Computed values

When a two-dimensional (2D) nanosheet of InGaCl6 is calculated with PET-OMat-S (machine-learned potential) (remark: doubtful: the cell and its end members may not have kept one structure), the mixing enthalpy ΔH_mix with respect to InCl3 and GaCl3 in the same 2D structure is 4.395 meV atom⁻¹.